Calculated properties

## NH2/NH-terminated amorphous Si3N4 (4.3 NH2/nm², 4.3 NH/nm²), reaction [C3H6Cl2Si]H* + RuO4 → [C3H6Cl2Si]ORuO2(OH)* at a full inhibitor layer of trichloro(propyl)silane (bound by Si(nPr)Cl3 + H* → SiC3H7Cl2* + HCl; 2.6 per nm²), 1.16 nm² surface unit cell
r2SCAN+rVV10 results
remark: one patch of a glass that a learned potential made; the slab has a lower form
partial charge of the reacting C atom at the transition state from Bader analysis: -0.84 e
partial charge of the reacting H atom at the transition state from Bader analysis: 0.44 e

## V_O in a-InGaZnO4 (cooling rate 3 K/ps), independent structural model 2 with 168 atoms
r2SCAN + transition-state theory results
remark: a learned potential made the glass; not checked against measurements; corrected for the glass's own relaxation
base-10 logarithm of the defect diffusivity in cm²/s at 100 °C in the +2 charge state: -18.0
base-10 logarithm of the defect diffusivity in cm²/s at 200 °C in the +2 charge state: -14.2
base-10 logarithm of the defect diffusivity in cm²/s at 300 °C in the +2 charge state: -11.8
base-10 logarithm of the defect diffusivity in cm²/s at 400 °C in the +2 charge state: -10.0

## wurtzite AlN alloyed with Zn and Hf at 12.5% and 12.5% of the cation sites, respectively, fully relaxed, single Al36Zn6Hf6N48 SQS, single domain
LDA results
remark: the same calculation in r2SCAN+rVV10 missed its lab check
piezoelectric tensor component d33: 14.9 pm/V
piezoelectric tensor component d31: -5.6 pm/V
piezoelectric tensor component d15: -3.3 pm/V
d33,f (clamped film, along c): 9.33 pm/V

## OH-covered wurtzite CoO(0001) (5.7 bridging OH/nm²) as a model for the native oxide on Co, reaction Ru(tmm)(CO)3 → Ru(tmm)(CO)2* + CO (Ru(tmm)(CO)3 = tricarbonyl(trimethylenemethane)ruthenium) at a full inhibitor layer of acetylacetone (enol) (bound by Hacac + OH* → C5H7O2* + H2O; 2.8 per nm²), less one molecule per cell,, lateral cell area 1.40 nm², under 10 Pa of gas
transition-state theory on optB88-vdW//r2SCAN+rVV10 results
remark: not checked against measurements; from a constrained structure, not a true saddle; this method nearly closes the oxide's gap; with estimated vibrations
lg(k/s⁻¹) for the reaction starting from the adsorbed state, 250 °C: -2.6

## gaseous AlMe(OH)2, name: dihydroxo(methyl)aluminium
CCSD(T)//ωB97X-D3(BJ) results
remark: not checked against measurements
vertical ionization energy: 11.06 eV
IP_ad: 9.74 eV

## gas-phase ion-pair formation e⁻ + ZrCl3(NHMe) → ZrCl3⁻ + NHMe⁺ (rearranged) + e⁻
CCSD(T)//ωB97X-D3(BJ) results
remark: not checked against measurements; a ground state's spin is unsure
thermodynamic threshold energy at 0 K: 8.61 eV

## gas-phase reaction HF + Si(NH2)4 → NH3 + SiF(NH2)3, second reactant: a molecular model of an amino group; surface modeled: silicon nitride
PBE0-D3(BJ)//ωB97X-D3(BJ) results
remark: not checked against measurements; part of the path wasn't followed, so the barrier may be higher
enthalpy of the singlet transition state relative to the separated reactants at 298 K: -3.9 kJ/mol

## •Si≡C3 defect near the Al2O3/4H-SiC(0001) interface, 0.8 Å into the 4H-SiC from interface 1, the Si face, (0001), of 4H-SiC against Al2O3, total charge +1, reaction: Si-H + H in a bond of the channel → bare Si + H2
HISS results
remark: one path at one site in one model; an end point may not be fully relaxed; more than one step, with one saddle converged; the path dips below its end; the same calculation in HSE06 missed its lab check
reverse activation energy: 0.53 eV

## amorphous SiO2 film surface with an areal OH density of 4.1/nm², reaction Mo(CO)6 → Mo(CO)5* + CO at a full inhibitor layer of butylphosphonic acid (bound by BuPO3H2 + OH* → PC4H10O3* + H2O; 3.4 per nm²), less one molecule per cell,, lateral cell area 1.45 nm², under 10 Pa of gas
transition-state theory on r2SCAN+rVV10 results
remark: not checked against measurements; from a constrained structure, not a true saddle; one patch of a glass that a learned potential made; the slab has a lower form; with estimated vibrations
log10 of net reaction events per site per second at 150 °C, disregarding competing reactions: -18.2
log10 of net reaction events per site per second at 250 °C, disregarding competing reactions: -14.8
log10 of net reaction events per site per second at 350 °C, disregarding competing reactions: -12.5

## Zr [P6_3/mmc, No. 194], tin on a zirconium site at an I2-type (0001) stacking fault
r²SCAN results
remark: not checked against measurements
segregation energy at the site closest to the fault plane (negative = bound): -0.377 eV

## monoclinic HfO2, As in an interstitial position (As_i), in the lowest-lying minimum on its diffusion path
r²SCAN results
remark: not checked against measurements
charge-state +3 relaxation volume, Fermi level pinned to the valence band edge: 17.3 Å^3
relaxation volume for q = +3, E_F at the CBM: 19.9 Å^3

## perovskite BaTiO3 with 1 Al for Ti and 1 F for O in 8 formula units, lowest arrangement found, stress-free, space group Cm, pseudocubic axes a ≤ b ≤ c
r2SCAN+rVV10 results
remark: not checked against measurements; includes local shifts around the defects
average polar displacement of Ti along a: 0.041 Å
avg. Ti polar shift ∥ b: 0.041 Å
c component of the average Ti polar displacement: 0.164 Å